Computed values

Formula; Space group; Case; Method; Volume [Å³/atom]
Ga2In6Te3Se5; Pm, No. 6; +1% biaxial strain in the (001) plane; PBE+D3(BJ); 31